Computed values

When TiCu2P (I41/amd) (r2SCAN structure) is calculated with LAK, the Sharvin conductance per unit area through the (001) plane is 0.347 ×10¹⁵ S/m², the Sharvin conductance per unit area through the (100) plane is 0.458 ×10¹⁵ S/m², the Sharvin conductance per unit area through the (110) plane is 0.489 ×10¹⁵ S/m², the Sharvin conductance per unit area through the (101) plane is 0.457 ×10¹⁵ S/m² and the Sharvin conductance per unit area through the (111) plane is 0.488 ×10¹⁵ S/m².

When CsCl-type LaZn (Pm-3m) (r2SCAN structure) is calculated with r2SCAN + spin-orbit coupling (remark: the lattice has imaginary phonons at 295 K in one or more functionals), the Sharvin conductance per unit area through the (001) plane is 0.565 ×10¹⁵ S/m², the Sharvin conductance per unit area through the (110) plane is 0.619 ×10¹⁵ S/m² and the Sharvin conductance per unit area through the (111) plane is 0.635 ×10¹⁵ S/m².

When Pd2PbBi (Cmc21) (r2SCAN structure, axes b < a < c) is calculated with LAK, the Sharvin conductance per unit area through the (001) plane is 0.302 ×10¹⁵ S/m², the Sharvin conductance per unit area through the (100) plane is 0.349 ×10¹⁵ S/m², the Sharvin conductance per unit area through the (010) plane is 0.375 ×10¹⁵ S/m², the Sharvin conductance per unit area through the (110) plane is 0.389 ×10¹⁵ S/m², the Sharvin conductance per unit area through the (101) plane is 0.350 ×10¹⁵ S/m² and the Sharvin conductance per unit area through the (011) plane is 0.349 ×10¹⁵ S/m².

We ran PBEsol on C2Cl5La4 (Immm, No. 71) (r2SCAN-relaxed structure, a < b < c) (remark: without dispersion, so weakly bound layers or chains may lie too far apart) and found that its Sharvin conductance per unit area through the (111) plane is 0.184 ×10¹⁵ S/m².

We ran HSE06 on Ba2Cu3P4 (Ibam, No. 72) (relaxed using the r2SCAN functional, c the shortest axis and b the longest) and found that its Sharvin conductance per unit area through the (111) plane is 0.261 ×10¹⁵ S/m².

When inverse perovskite AlNTi3 (r2SCAN lattice parameters and atomic positions) is calculated with HSE06 (remark: the lattice has imaginary phonons at 295 K in one or more functionals), the Sharvin conductance per unit area through the (001) plane is 0.356 ×10¹⁵ S/m², the Sharvin conductance per unit area through the (110) plane is 0.346 ×10¹⁵ S/m² and the Sharvin conductance per unit area through the (111) plane is 0.352 ×10¹⁵ S/m².

When C5Y4 (Pbam, No. 55) (relaxed using the r2SCAN functional, c the shortest axis and b the longest) is calculated with r2SCAN + spin-orbit coupling, the Sharvin conductance per unit area through the (111) plane is 0.392 ×10¹⁵ S/m².

When BaIn4Ir (Pmma, No. 51) (r²SCAN geometry, b < c < a setting) is calculated with HSE06, the Sharvin conductance per unit area through the (111) plane is 0.298 ×10¹⁵ S/m².

When InLi2Pt (F-43m, No. 216) (r2SCAN lattice parameters and atomic positions) is calculated with PBEsol, the Sharvin conductance per unit area through the (001) plane is 0.819 ×10¹⁵ S/m², the Sharvin conductance per unit area through the (110) plane is 0.780 ×10¹⁵ S/m² and the Sharvin conductance per unit area through the (111) plane is 0.785 ×10¹⁵ S/m².

We ran LAK on LaPd (Cmcm) (r2SCAN structure, axes a < c < b) and found that its Sharvin conductance per unit area through the (001) plane is 0.713 ×10¹⁵ S/m², its Sharvin conductance per unit area through the (100) plane is 0.543 ×10¹⁵ S/m², its Sharvin conductance per unit area through the (010) plane is 0.487 ×10¹⁵ S/m², its Sharvin conductance per unit area through the (110) plane is 0.556 ×10¹⁵ S/m², its Sharvin conductance per unit area through the (101) plane is 0.669 ×10¹⁵ S/m² and its Sharvin conductance per unit area through the (011) plane is 0.678 ×10¹⁵ S/m².

When Au5Sr (P6/mmm, No. 191) is calculated with TASK (remark: not checked against measurements), the Sharvin conductance per unit area through the (0001) plane is 0.742 ×10¹⁵ S/m², the Sharvin conductance per unit area through the (10-10) plane is 0.506 ×10¹⁵ S/m², the Sharvin conductance per unit area through the (11-20) plane is 0.526 ×10¹⁵ S/m², the Sharvin conductance per unit area through the (10-11) plane is 0.688 ×10¹⁵ S/m² and the average Sharvin conductance per unit area over all plane orientations is 0.616 ×10¹⁵ S/m².

When LaP2Ru2 (I4/mmm, No. 139) (r2SCAN lattice parameters and atomic positions) is calculated with HSE06, the Sharvin conductance per unit area through the (001) plane is 0.653 ×10¹⁵ S/m², the Sharvin conductance per unit area through the (100) plane is 0.427 ×10¹⁵ S/m², the Sharvin conductance per unit area through the (110) plane is 0.424 ×10¹⁵ S/m², the Sharvin conductance per unit area through the (101) plane is 0.488 ×10¹⁵ S/m² and the Sharvin conductance per unit area through the (111) plane is 0.462 ×10¹⁵ S/m².

When AuLi2Sn2 (I41/amd, No. 141) (r2SCAN lattice parameters and atomic positions) is calculated with r2SCAN + spin-orbit coupling, the Sharvin conductance per unit area through the (001) plane is 0.297 ×10¹⁵ S/m², the Sharvin conductance per unit area through the (100) plane is 0.385 ×10¹⁵ S/m², the Sharvin conductance per unit area through the (110) plane is 0.383 ×10¹⁵ S/m², the Sharvin conductance per unit area through the (101) plane is 0.383 ×10¹⁵ S/m² and the Sharvin conductance per unit area through the (111) plane is 0.383 ×10¹⁵ S/m².

We ran PBEsol on CaPb3 (Pm-3m, No. 221) (r2SCAN lattice parameters and atomic positions) (remark: the lattice has imaginary phonons at 295 K in one or more functionals) and found that its Sharvin conductance per unit area through the (001) plane is 0.330 ×10¹⁵ S/m², its Sharvin conductance per unit area through the (110) plane is 0.346 ×10¹⁵ S/m² and its Sharvin conductance per unit area through the (111) plane is 0.346 ×10¹⁵ S/m².

When La2Pd2Pb (P4/mbm) (r2SCAN structure) is calculated with r2SCAN, the Sharvin conductance per unit area through the (001) plane is 0.380 ×10¹⁵ S/m², the Sharvin conductance per unit area through the (100) plane is 0.336 ×10¹⁵ S/m², the Sharvin conductance per unit area through the (110) plane is 0.344 ×10¹⁵ S/m², the Sharvin conductance per unit area through the (101) plane is 0.392 ×10¹⁵ S/m² and the Sharvin conductance per unit area through the (111) plane is 0.395 ×10¹⁵ S/m².

When AuCdSr (Pnma, No. 62) (at the r2SCAN equilibrium geometry, lattice constants ordered b < a < c) is calculated with HSE06, the Sharvin conductance per unit area through the (001) plane is 0.363 ×10¹⁵ S/m², the Sharvin conductance per unit area through the (100) plane is 0.358 ×10¹⁵ S/m², the Sharvin conductance per unit area through the (010) plane is 0.441 ×10¹⁵ S/m², the Sharvin conductance per unit area through the (110) plane is 0.457 ×10¹⁵ S/m², the Sharvin conductance per unit area through the (101) plane is 0.362 ×10¹⁵ S/m² and the Sharvin conductance per unit area through the (011) plane is 0.442 ×10¹⁵ S/m².